{"compound": "C15 LaRh2", "space_group": "Fd-3m, No. 227", "method": "PBE", "magnetic moment [μB per atom]": 0.00}
{"compound": "Rh2Sn3", "space_group": "P-3m1, No. 164", "method": "r2SCAN", "spin polarization of the current (negative for minority spin) [%]": 0.0, "lowest plasma frequency ωp along any direction [eV]": 3.35, "max. eigenvalue of the ωp tensor [eV]": 4.44, "resistivity scaling figure of merit ρ0 × λ [10⁻¹⁶ Ω m²]": 17.8, "best-axis ρλ product [10⁻¹⁶ Ω m²]": 15.7, "resistivity × electron MFP, worst axis [10⁻¹⁶ Ω m²]": 24.2}